At the SOGGA level, Pt$_{2}$AgAu [P2/m, monoclinic] shows a volume of 16 A^3/atom.